First-principles data

crystal	system	functional	remark	result
interstitial H in the Pd(111) subsurface	weakest-bound H at 10.1 atoms/nm² (6/cell), most stable subsurface site at depth ≤ 2.15 Å, others still adsorbed	rev-vdW-DF2	-	wavenumber ν̃ of the lowest of three localised hydrogen vibrations in a static lattice 470 cm⁻¹; middle of three vibrational eigenfrequencies with only the H atom free to move 618 cm⁻¹; highest of the three vibrational frequencies of H (host atoms fixed) 632 cm⁻¹
an extra H atom in amorphous TaC	in one cell, at the most stable site, with nearby atoms Ta 2.04, Ta 2.08, Ta 2.22, Ta 2.48 Å away	DFT-r2SCAN	a learned potential made the glass	wavenumber of the lowest of three localised hydrogen modes in a rigid host 662 cm⁻¹; rigid-host ν$_{vib}$(H) for the middle of the three modes 1060 cm⁻¹; highest of the three H vibrational frequencies with host atoms fixed 1121 cm⁻¹